Simulation summary

DFT-r2SCAN predicts that Zr$_{2}$Cu$_{5}$Al (Pbam) has a quadrupole coupling size (Al) of 8.20 MHz and a highest NQR line (Al) of 2.42 MHz. DFT-r2SCAN predicts that MgPd$_{6}$As$_{4}$ (P$\bar{6}$m2) has a colour CIELAB (L*) of 77, a colour CIELAB (a*) of 1, a colour CIELAB (b*) of 8 and a colour CIELAB (C*) of 8. r²SCAN+rVV10 predicts that BiHgN (C2/m) has a field gradient Vzz (Bi) of 15.9 ×10²¹ V/m², a field gradient's asymmetry (Bi) of 0.04, a quadrupole coupling size (Bi) of 162 MHz, a highest NQR line (Bi) of 27.1 MHz, a field gradient Vzz (N) of -11.2 ×10²¹ V/m² and a field gradient's asymmetry (N) of 0.04. DFT-r2SCAN predicts that Zr$_{2}$ZnGe$_{2}$ (C2/m) has a mean Bader basin volume (Zr) of 15.8 Å³, a mean Bader basin volume (Zn) of 15.1 Å³ and a mean Bader basin volume (Ge) of 21.1 Å³. r²SCAN+U gives Fr$_{3}$CaMn$_{2}$F$_{9}$ (P$\bar{3}$m1) a nearest neighbours (Mn–F) of 2.16 Å, a nearest neighbours (Ca–F) of 2.30 Å and a nearest neighbours (Fr–F) of 3.12 Å. r²SCAN+rVV10 predicts that ordered YTe$_{0.75}$Se$_{0.25}$ (R$\bar{3}$m) has a plasma frequency of 3.36 eV, a rms Fermi velocity of 5.31 ×10⁵ m/s, a resistivity times mean free path of 24.9 ×10⁻¹⁶ Ω m², a lowest plasma frequency of 2.57 eV, a highest plasma frequency of 3.70 eV and a resistivity times mean free path along best axis of 21.2 ×10⁻¹⁶ Ω m². DFT-r2SCAN predicts that YbMn$_{2}$Ge$_{2}$ (I4/mmm) has a nearest neighbours (Ge–Ge) of 2.50 Å, a nearest neighbours (Mn–Ge) of 2.51 Å and a nearest neighbours (Yb–Ge) of 3.16 Å. DFT-r2SCAN predicts that HfMnNiAl$_{5}$ (I4mm) has a states at Fermi level with spin-orbit coupling of 0.55 per eV per atom and a cohesive energy with spin-orbit coupling of 4.40 eV/atom. r²SCAN+rVV10 predicts that C$_{11}$H$_{18}$N$_{4}$S$_{3}$ (P2$_{1}$) has a hole mass (along a) of 1.2 m_e, a hole mass (along b) of 13 m_e and a hole mass (normal to the ab plane) of 21 m_e. DFT-HSE06 predicts that NaGaF$_{4}$ (Pbcn) has a calculated band gap of 7.88 eV. DFT-r2SCAN gives AgHfTeO$_{6}$ (C2/c) an elastic constant (C44) of 21.9 GPa, an elastic constant (C55) of 31.3 GPa, an elastic constant (C66) of 52.9 GPa, an elastic constant (C15) of 6.7 GPa, an elastic constant (C25) of 4.8 GPa and an elastic constant (C35) of 17.1 GPa. DFT-r2SCAN predicts that NaCa$_{2}$ReN$_{4}$ (Pmn2$_{1}$) has a bulk over shear modulus of 2.72, a longitudinal sound speed of 4.56 km/s, a transverse sound speed of 2.27 km/s, a mean sound speed of 2.54 km/s, a Debye temperature of 298 K and a minimum lattice thermal conductivity of 0.79 W/(m K). DFT-r2SCAN predicts that CsCdHfF$_{7}$ (Cmcm) has a field gradient Vzz (Cs) of -8.38 ×10²¹ V/m², a field gradient's asymmetry (Cs) of 0.79, a quadrupole coupling size (Cs) of 0.695 MHz, a highest NQR line (Cs) of 0.139 MHz, a field gradient Vzz (Cd) of -6.58 ×10²¹ V/m² and a field gradient's asymmetry (Cd) of 0.50. DFT-r2SCAN gives Y$_{2}$Sc$_{3}$Se$_{6}$ (C2/m) a resistivity times mean free path along worst axis of 21.1 ×10⁻¹⁶ Ω m². r²SCAN+rVV10 gives Rb$_{2}$NaInBi$_{2}$ (Ibam) a mean Bader basin volume (Rb) of 33.4 Å³, a mean Bader basin volume (Na) of 11.1 Å³, a mean Bader basin volume (In) of 27.7 Å³ and a mean Bader basin volume (Bi) of 60.7 Å³. DFT-r2SCAN predicts that ScPt$_{2}$Si$_{2}$ (C2/m) has a states at Fermi level with spin-orbit coupling of 0.30 per eV per atom and a cohesive energy with spin-orbit coupling of 5.70 eV/atom. DFT-r2SCAN predicts that Au5AlBi (P4/mmm) has a reflectance (450 nm) of 64 %, a reflectance (550 nm) of 73 %, a reflectance (633 nm) of 78 % and a reflectance (650 nm) of 78 %. r²SCAN+rVV10 predicts that C$_{6}$H$_{4}$FeN$_{3}$O$_{4}$S (P$\bar{1}$) has a distance to the next valence band of its spin of 0.34 eV. DFT-r2SCAN gives BiRhO$_{3}$ (C2/m) a nearest neighbours (Rh–O) of 2.00 Å and a nearest neighbours (Bi–O) of 2.09 Å. r²SCAN+rVV10 predicts that Rb$_{2}$CaCuCl$_{5}$ (Cmc2$_{1}$) has an energy above hull of 24 meV/atom, a cohesive energy of 3.72 eV/atom and a density of 3.05 g/cm³. r²SCAN+U predicts that NbVO$_{4}$ (C2) has a volume of 12.2 Å³/atom. DFT-r2SCAN predicts that Sr$_{2}$PdSnO$_{6}$ (P2$_{1}$/c) has an energy above hull of 31 meV/atom, a cohesive energy of 4.82 eV/atom, a density of 6.46 g/cm³ and a formation energy with spin-orbit coupling of -2.024 eV/atom. r²SCAN+rVV10 gives RbAgCaCl4 (P21/m) a nearest neighbours (Ag–Cl) of 2.50 Å, a nearest neighbours (Ca–Cl) of 2.69 Å and a nearest neighbours (Rb–Cl) of 3.12 Å. DFT-r2SCAN predicts that Pd$_{6}$SnBi$_{2}$ (I4mm) has a field gradient Vzz (Sn) of -1.76 ×10²¹ V/m² and a field gradient's asymmetry (Sn) of 0.00. DFT-r2SCAN predicts that PrNi2Sb2 (I4/mmm) has a permittivity at 633 nm (ε1) of -0.53 and a permittivity at 633 nm (ε2) of 16. r²SCAN+U+rVV10 gives CaPbMnCl$_{6}$ (P$\bar{3}$1c) a calculated least direct gap of 4.05 eV and a calculated band gap with spin-orbit coupling of 3.16 eV. r²SCAN+rVV10 predicts that FrCoAmS$_{3}$ (Cmcm) has a states at Fermi level with spin-orbit coupling of 0.49 per eV per atom. r²SCAN+SOC gives AgScS$_{2}$ (P$\bar{3}$m1) a valence spin splitting of 0.00 meV, a valence spin splitting coefficient α of 0.00 eV Å, a conduction spin splitting of 0.00 meV and a conduction spin splitting coefficient α of 0.00 eV Å. DFT-r2SCAN predicts that Sr$_{3}$MgSi$_{2}$O$_{8}$ (tristrontium magnesium disilicate) (C2/c) has an electron mass (at 11° from the normal to the bc plane) of 0.43 m_e, an electron mass (along b) of 0.45 m_e and an electron mass (at 11° from c) of 0.49 m_e. r²SCAN+rVV10 shifted to the HSE06 gap gives C$_{16}$H$_{6}$AuCuF$_{10}$N$_{2}$ (P1) an onset of direct absorption at 1 per μm of 3.73 eV, a calculated onset above band gap of 0.00 eV, an onset of direct absorption at 10 per μm of 3.84 eV, a direct absorption at 589 nm of 0.00 per μm and an efficiency of an ideal solar cell 0.5 μm thick by direct absorption of 0.5 %. DFT-r2SCAN predicts that V$_{3}$Mn$_{2}$Al$_{3}$ (Immm) has a mean Bader charge (V) of 0.35 e, a mean Bader charge (Mn) of -0.65 e and a mean Bader charge (Al) of 0.08 e. DFT-r2SCAN gives Fe$_{4}$Pt (I4/m) a states at the Fermi level per eV per atom of its element (Fe 3d) of 0.47 and a states at the Fermi level per eV per atom of its element (Pt 5d) of 0.31.